DFT results

With r2SCAN, we obtain for GePdZr4 (space group #124) a bulk modulus of 127 GPa.